Calculated properties

When the band of the antisymmetric C-H stretch of CH3 bonded to N (the lower in wavenumber of 2 such; one mode per cell) at the reacting site after the step O-H* + SiMe2(NMe2)2 → O-SiMe(NMe2)2* + CH4 on amorphous SiO2 with a surface OH density of 4.1 nm⁻² (1.5 nm² cell) is calculated with rev-vdW-DF2 (remark: such values missed their lab check in r2SCAN+rVV10; one small patch, and a learned potential made the glass; the product may have lower forms), the wave number (harmonic) is 2966 cm⁻¹.

When the C-H pair (C_O–H_i) in HZO (Pc, monoclinic) (polar orthorhombic phase, Hf and Zr in alternate (001) planes, charge -1, at a 4-fold site of O, C1 symmetry, local vibrational mode: the 3rd highest of 3) is calculated with PBEsol at r2SCAN's lattice (remark: its lab check passed, but had no case like this; may lie within the host's longitudinal optical band), the wave number within the harmonic approximation is 767 cm⁻¹.

When the band of the C-C stretch of CH3 bonded to C (mixed with the rock of CH3 bonded to C; one mode per cell) at the reacting site after the step AsH2C(CH3)3(g) → AsHC(CH3)3* + H* (at two bonded surface atoms (bare Al and bare As)) on clean AlAs(110) (1.4 nm² cell) is calculated with rev-vdW-DF2 (remark: the product may have lower forms), the wave number (harmonic) is 800 cm⁻¹.

We ran HSE06 at r2SCAN's lattice on the Cl-Si pair (Cl_C–Si_C) in 4H-silicon carbide (4H polytype, charge +1, Cs symmetry, local vibrational mode: the 2nd highest of 3, in a phonon gap) (remark: its lab check passed, but had no case like this; the structure may be metastable in r2SCAN) and found that its wave number within the harmonic approximation is 684 cm⁻¹.

When P on Ga's site in beta-Ga2O3 (C2/m) (charge +2, at a 4-fold site of Ga, Cs symmetry, local vibrational mode: the highest of 4) is calculated with PBEsol at r2SCAN's lattice (remark: its lab check passed, but had no case like this), the wave number within the harmonic approximation is 982 cm⁻¹.

We ran PBEsol at r2SCAN's lattice on the N-vacancy pair (N_O–V_O) in sapphire (aluminium oxide) (charge +1, C1 symmetry, local vibrational mode: the only one) (remark: its lab check passed, but had no case like this) and found that its wave number within the harmonic approximation is 917 cm⁻¹.

We ran HSE06 at r2SCAN's lattice on the Fe-H pair (Fe_Ga–H_i) in hexagonal gallium(III) nitride (charge +1, C3v symmetry, local vibrational mode: the 3rd highest of 3, mostly of atoms other than the defect's H, in a phonon gap) (remark: its lab check passed, but had no case like this) and found that its wave number within the harmonic approximation is 474 cm⁻¹.

We ran DFT-r2SCAN on the C-F pair (C_i–F_i) in diamond cubic silicon (Fd-3m, cubic) (charge 0, Cs symmetry, local vibrational mode: the 3rd highest of 3, mainly a stretch of Si-F) and found that its wave number within the harmonic approximation is 721 cm⁻¹, its vibrational wavenumber in the harmonic approximation using a cell with 64 sites and a single k point is 720 cm⁻¹, its ω_harm (¹²C → ¹³C at the defect's C) is 720 cm⁻¹ and its ω_harm (²⁸Si → ³⁰Si at one Si 1.65 Å from defect F) is 712 cm⁻¹.

When the band of the bend of OH bonded to two Hf (the 3rd highest in wavenumber of 4 such; one mode per cell) at the reacting site after the step O-H* + Hf(OMe)4 → O-Hf(OMe)3* + MeOH on hydroxylated (-111) surface of monoclinic HfO2 with 2.3 terminal OH/nm² and 2.3 bridging OH/nm² (1.3 nm² cell) is calculated with DFT-PBEsol (remark: such values missed their lab check in r2SCAN+rVV10; the product may have lower forms), the wave number (harmonic) is 943 cm⁻¹.

When a gain peak (mostly the antisymmetric C-H stretch of CH3 bonded to N) in the infrared difference spectrum (after less before, reacting groups only, field normal to the surface, 20 cm-1 line width) of the step Ge-H* + SiMe3(NMe2) → Ge-NMe2* + SiHMe3 on H/Ge(100)-(2×1) at 1 ML coverage (one H on each dimerized Ge) (1.3 nm² cell) is calculated with r2SCAN+rVV10 (remark: the product may have lower forms), the wave number (harmonic) is 3054 cm⁻¹.

We ran RPBE at r2SCAN's lattice on the N-H pair (N_C–H_i) in carbon (Fd-3m, cubic) (charge 0, C3v symmetry, local vibrational mode: the highest of 2, mainly a stretch of C-H) and found that its wave number within the harmonic approximation is 3325 cm⁻¹.

We ran r2SCAN+rVV10 on the band of the N-H stretch of weakly hydrogen-bonded NH bonded to two Si (one mode per cell) at the reacting site before the step N-H* + SiMe2(NMe2)2 → N-SiMe(NMe2)2* + CH4 on β-Si3N4(0001) with NH2 and NH coverages of 6.0 and 6.0 nm⁻² (1.5 nm² cell) (remark: such values missed their lab check in r2SCAN+rVV10) and found that its wave number (harmonic) is 3395 cm⁻¹ and its harmonic wavenumber after deuteration (H → D) is 2480 cm⁻¹.

When the band of the umbrella of CH3 bonded to Si (3 modes per cell) at the reacting site after the step O-H* + SiMe3(NMe2) → O-SiMe3* + HNMe2 on hydroxylated (0001) surface of wurtzite ZnO with 5.6 bridging OH groups per nm² (1.1 nm² cell) is calculated with rev-vdW-DF2 (remark: such values missed their lab check in r2SCAN+rVV10; the slab has an unscreened polarization field; the product may have lower forms), the intensity-weighted average harmonic wavenumber is 1221 cm⁻¹.

When the vacancy-H pair (V_O–H_i) in monoclinic zirconium oxide (P21/c, monoclinic) (charge 0, at a 3-fold site of O, C1 symmetry, local vibrational mode: the 2nd highest of 2) is calculated with PBEsol at r2SCAN's lattice (remark: the H fills the vacancy), the wave number within the harmonic approximation is 1076 cm⁻¹.

We ran PBEsol at r2SCAN's lattice on the H-H pair (H_i–H_i) in zinc-blende boron arsenide (charge 0, C3v symmetry, local vibrational mode: the 3rd highest of 6, a bend or wag of H across its bond to B, 2-fold degenerate) (remark: the cell may be too small) and found that its vibrational wavenumber in the harmonic approximation using a cell with 64 sites and a single k point is 1049 cm⁻¹.

When interstitial H in bixbyite scandium(III) oxide (charge +1, C1 symmetry, local vibrational mode: the 2nd highest of 3, a bend or wag of H across its bond to O) is calculated with DFT-r2SCAN, the wave number within the harmonic approximation is 1098 cm⁻¹ and the harmonic vibrational frequency of the deuterated defect (H → D) is 804 cm⁻¹.

When gaseous GaHCl2 (name: dichlorohydridogallium) is calculated with ωB97X-D3(BJ), the harmonic wave number ν̃ of vibration 1 of 6 in order of increasing energy is 137 cm⁻¹, the harmonic wave number ν̃ of vibration 2 of 6 in order of increasing energy is 426 cm⁻¹, the harmonic wave number ν̃ of vibration 3 of 6 in order of increasing energy is 455 cm⁻¹, the harmonic wave number ν̃ of vibration 4 of 6 in order of increasing energy is 456 cm⁻¹, the harmonic wave number ν̃ of vibration 5 of 6 in order of increasing energy is 618 cm⁻¹ and the harmonic wave number ν̃ of vibration 6 of 6 in order of increasing energy is 2102 cm⁻¹.

When P incorporated on the O sublattice in IGZO (P2/m, monoclinic) (Ga and Zn ordered in rows, charge +1, C1 but nearly Cs symmetry, local vibrational mode: the only one, mainly a stretch of O-P) is calculated with HSE06 at r2SCAN's lattice (remark: its lab check passed, but had no case like this; the structure may be metastable in r2SCAN; may lie within the host's longitudinal optical band), the wave number within the harmonic approximation is 758 cm⁻¹.

We ran PBEsol at r2SCAN's lattice on Be incorporated on the Ga sublattice in cubic gallium(III) arsenide (charge -1, Td symmetry, local vibrational mode: the only one, 3-fold degenerate) and found that its vibrational wavenumber in the harmonic approximation using a cell with 64 sites and a single k point is 476 cm⁻¹.

We ran r2SCAN+rVV10 on a gain peak (mostly the N-H stretch of weakly hydrogen-bonded NH bonded to three Al) in the infrared difference spectrum (after less before, reacting groups only, field normal to the surface, 20 cm-1 line width) of the step N-H* + HfCl4 → N-HfCl3* + HCl on saturated AlN(10-10) with one Al–NH2 bond per topmost Al and one N–H bond per topmost N (0.9 nm² cell) (remark: noisy force constants; the product may have lower forms) and found that its wave number (harmonic) is 3337 cm⁻¹.

We ran HSE06 at r2SCAN's lattice on the vacancy-H pair (V_Si–H_i) in zinc-blende SiGe (an ordered alloy, charge +1, C3v symmetry, local vibrational mode: the highest of 2, mainly a stretch of Ge-H) (remark: the cell may be too small) and found that its vibrational wavenumber in the harmonic approximation using a cell with 64 sites and a single k point is 2039 cm⁻¹.